Compound & Space group & Functional & ρ$_{calc}$ [g/cm³] & Energy above the convex hull of competing phases [meV atom⁻¹] & Crystal binding energy relative to isolated atoms [eV/atom] & N(E$_{F}$) [per eV per atom] \\
\hline
Sr5In3 & I4/mcm & r²SCAN & 4.09 & 9 & 2.48 & 0.72 \\